Calculated properties

Compound	Space group	Case	Theory	Remark	Result
an N vacancy near the interface of SiO2 on GaN(1-100)	-	3.3 Å into the GaN from interface 1, total charge +1, reaction: the N vacancy + H2 → 2 H on its cations	r2SCAN + harmonic transition-state theory	one path at one site in one model; only H's modes are counted, with one too many at the saddle; no tunnelling; not checked against measurements	k_H/k_D for the reverse reaction at 125 °C 0.9; k_H/k_D for the reverse reaction at 400 °C 0.9
HfZrO4 (hafnium zirconate)	Pc, no. 7	Si-vacancy pair (Si_Hf–V_O), polar orthorhombic phase, Hf and Zr in alternate (001) planes, charge -1, spin 1/2, on the O site with 2 Hf and 1 Zr at a mean 2.11 Å, about C1 symmetry, nucleus: O with 2 Zr at 2.07 to 2.12 Å and 1 Hf at 2.13 Å, 2.77 Å from the atom with the most spin	DFT-HSE06	-	isotropic ¹⁷O hyperfine constant A_iso -27.2 MHz; anisotropic part b of the ¹⁷O hyperfine interaction (A∥ = a_iso + 2b) -2.94 MHz; net unpaired spin inside the atomic Voronoi polyhedron 0.031 electrons; N_s↑ − N_s↓ in the atom's PAW sphere 0.003 electrons; site-projected net spin of p character (PAW sphere) 0.013 electrons
gas-phase dissociation Fe(cod)⁻ → Fe⁻ + cod	-	cod: 1,5-cyclooctadiene	ωB97M-V//ωB97X-D3(BJ)	not checked against measurements; a ground state's spin is unsure; spin-contaminated; more diffuse functions might bind the anion more	E_diss at 0 K 0.62 eV
the reaction RuOF4* → RuOF3* + F* on Ru(0001) precovered with 7.9 CO per nm²	-	1.02 nm² cell	rev-vdW-DF2	-	breaking Ru-F bond distance at the TS 2.48 Å; imaginary frequency of the transition state (magnitude, rigid slab) 108 cm⁻¹; q_ads(TS), net Bader charge -1.72 e; ZPVE correction to the forward barrier height -0.03 eV
In/Au(111) (single adatom)	-	-	transition-state theory on RPBE with r2SCAN+rVV10's prefactor	the same calculation in r2SCAN+rVV10 missed its lab check on barriers; the prefactor is assumed, and may be tenfold off	exchange frequency per pathway with a surface atom at 25 °C 40000 s⁻¹; exchange frequency per pathway with a surface atom at 100 °C 1.2e+06 s⁻¹; exchange frequency per pathway with a surface atom at 250 °C 6.2e+07 s⁻¹; exchange frequency per pathway with a surface atom at 400 °C 5.4e+08 s⁻¹
clean Cu(111) + 4.6 I/nm²	-	recoil ejection of I from the surface, kick along the outward normal to the I atom, which has 3 I-Cu bonds to the surface and is outermost, 0.66 nm² cell at 0 K	DFT-r2SCAN	-	mean I-Cu bond length between it and the substrate before the kick 2.66 Å; q_Bader of the kicked I (before the kick) -0.29 e; pre-recoil average Bader net charge of the copper atoms bonded to it 0.07 e
the reaction CH2CCHCCH2* → CH2CCCCH2* + H* on Sc/Si-terminated ScSi(010) (axes c < a < b)	-	-	rev-vdW-DF2	-	breaking C-H bond distance at the TS 1.57 Å; imaginary frequency of the transition state (magnitude, rigid slab) 938 cm⁻¹; q_ads(TS), net Bader charge -2.36 e; ZPVE correction to the forward barrier height -0.07 eV
gas-phase dissociative ionization e⁻ + PdCpH → PdCp⁺ + H + 2 e⁻	-	-	CCSD(T)//ωB97X-D3(BJ)	not checked against measurements	E_th (thermochemical, 0 K) 9.52 eV